Calculated properties

LDA+U gives a two-dimensional (2D) nanosheet of LiCrBr4 (lithium chromium bromide) [P2/m, #10] (2 ML) an ionization energy of 6.67 eV.

HISS+SOC predicts that the (110) facet of Fr2ScAgCl6 (francium scandium silver chloride) [Fm-3m, #225] (d_slab = 7.3 Å) has an ionization energy of 8.20 eV.

rev-vdW-DF2 predicts that a sheet of RaGa2Br6 [R3] (4 layers) (remark: doubtful) has an ionization energy of 6.87 eV.

HSE06 gives the (100) facet of CsCaBr3 (cesium calcium bromide) [Cmcm, #63] (d_slab = 8.6 Å) an ionization energy of 6.61 eV.

PBEsol predicts that the (010) surface of HPbOI [Pnma] (6.3 Å film) has an ionization energy of 5.40 eV.

r2SCAN gives the (010) facet of Na2HgF4 (sodium mercury fluoride) [C2/m, #12] (d_slab = 5.1 Å) an ionization energy of 5.80 eV.

LDA predicts that a two-dimensional (2D) nanosheet of ordered GaTe0.5S0.5 [P63mc, #186] (4 ML) (remark: doubtful) has an ionization energy of 4.14 eV.

r2SCAN gives the Li2CN2(100) surface [I4/mmm, #139] (d_slab = 5.5 Å) an ionization energy of 5.02 eV.